Calculated properties

Na2Bi2O2SSe (space group P4mm), +0.75% uniaxial strain along [001] | r²SCAN | V/N 19.2 Å3/atom
tetragonal RhTa5 (space group No. 123) | r²SCAN (remark: without LO-TO splitting) | top zone-centre optical mode 189 cm^-1
tetragonal B3P2Sb (space group No. 115) | GGA-PBEsol | lowest Γ-point phonon frequency excluding acoustic modes (imaginary reported as negative) 100.5 cm^-1
cubic Rh3Sb (space group No. 221) | BEEF-vdW | enthalpy of formation -0.27 eV per atom
trigonal Al2Fe7 (space group No. 164) | rev-vdW-DF2 | electronic density of states near the Fermi level (within about 0.2 eV) 0.844 states/eV per atom | near-E_F spin polarization -21.76 % | largest local magnetic moment (spin contribution) 2.358 μB
HfZr2TiO8 (space group P-42m), +1% biaxial strain in the (100) plane | G0W0+BSE | lowest direct exciton binding energy 0.632 eV | optical gap (lowest bright exciton) 4.779 eV | index of refraction at 589 nm (excitons included) 2.314
Zr4InGa (space group I422) | HISS | electronic density of states near the Fermi level (within about 0.2 eV) 0.800 states/eV per atom
Sr2AuP (space group R-3m) | TPSS | V/N 31.8 Å3/atom